ωB97X-D3(BJ) predicts that gaseous RuH(OC6H5)(C6H6) has a dipole moment μ of 4.49 D.

ωB97X-D3(BJ) predicts that gaseous Mo(CH3)2F4 has a dipole moment μ of 1.78 D.

ωB97X-D3(BJ) gives gaseous RhH(SiHCl2)(C2H4)2(acac) (acac: acetylacetonate) (remark: a species has a lower, rearranged form) a dipole moment μ of 5.21 D.

ωB97X-D3(BJ) predicts that gaseous Nb(NH2)Cl4 has a dipole moment μ of 2.42 D.

ωB97X-D3(BJ) gives gaseous Ni(acac)I (acac: acetylacetonate) a dipole moment μ of 6.05 D.

ωB97X-D3(BJ) gives gaseous Zr(CH3C(O)O)Cl3 a dipole moment μ of 4.64 D.

ωB97M-V without VV10//ωB97X-D3(BJ) predicts that gaseous ScEt3 (name: triethylscandium) has a μ of 0.88 D.

ωB97M-V without VV10//ωB97X-D3(BJ) predicts that gaseous LaCl2(NiPr2) (name: dichloro(diisopropylamido)lanthanum) has a μ of 4.36 D.

rev-vdW-DF2 predicts that gaseous Sn(C8H16NS2)2(C6H5)2 (C8H16NS2 has SMILES CCCCCCN(C)C(=S)[S-], C6H5 has SMILES [c-]1ccccc1) (from the crystal with space group C2/c, 6 formula units per primitive cell) has a dipole moment μ of 2.59 D, a mean bond length ⟨d(Sn–S)⟩ of 2.563 Å and a mean bond length ⟨d(Sn–C)⟩ of 2.156 Å.

ωB97X-D3(BJ) predicts that gaseous Ru(cyclo[CHCHCHCHN])(CH3) has a dipole moment μ of 0.89 D.

ωB97X-D3(BJ) predicts that gaseous WO2(C2H5)2 has a dipole moment μ of 4.48 D.

ωB97X-D3(BJ) gives gaseous MoO(CH3CH(CH3)O)F3 a dipole moment μ of 4.55 D.

ωB97X-D3(BJ) predicts that gaseous Ta(CH3N(CH3)NH)((CH3)3CN)(N(CH3)2)2 has a dipole moment μ of 3.26 D.

ωB97X-D3(BJ) gives gaseous V(CH3N(CH3)NH)Cl3 a dipole moment μ of 7.02 D.

ωB97X-D3(BJ) predicts that gaseous Pt(SiCl3)(MeCp)(CH3)2 has a dipole moment μ of 5.09 D.

ωB97X-D3(BJ) predicts that gaseous MoH(EtCp)2(CH3) has a dipole moment μ of 1.87 D.

ωB97X-D3(BJ) predicts that gaseous In(CH3C(O)O)F2 has a dipole moment μ of 4.41 D.

ωB97M-V without VV10//ωB97X-D3(BJ) predicts that gaseous SbCl3(SMe2) (name: trichloro(dimethyl sulfide)antimony) has a μ of 5.03 D.

ωB97X-D3(BJ) gives gaseous Si(CH3)3(OC(CH3)(O)) a dipole moment μ of 1.81 D.

ωB97X-D3(BJ) gives gaseous SiH2ISCH3 a dipole moment μ of 1.47 D.